{"formula": "Ni2CuAl(110) surface", "sg": "Pmmm, No. 47", "case": "t_film = 4.1 Å", "xc": "r2SCAN meta-GGA", "computed band-gap energy [eV]": 0.00}
{"formula": "Si5CGe4(010) surface", "sg": "Cm, No. 8", "case": "t_film = 5.6 Å", "xc": "HSE06 hybrid DFT", "computed band-gap energy [eV]": 0.00}